Computed values

When wurtzite magnesium monoxide in No. 186 ([1-100] axis strained by -2.4%, remaining dimensions unchanged) is calculated with DFT-PBEsol, the lowest ω<sub>opt</sub>(Γ) (< 0 if imaginary) is 183.1 1/cm.

When orthorhombic H1 O2 Sc1 in No. 36 is calculated with rev-vdW-DF2, the lowest ω<sub>opt</sub>(Γ) (< 0 if imaginary) is 171.3 1/cm.